First-principles data

## Ca3SrSb4N4 (space group Cm)
r2SCAN meta-GGA results
average distance between Ca and its 4 nearest neighbours: 2.466 Å
average distance between Sr and its 4 nearest neighbours: 2.573 Å

## Cs2BaCa2Se4 (space group C2/m)
r2SCAN meta-GGA results
average distance between Ca and its 4 nearest neighbours: 2.836 Å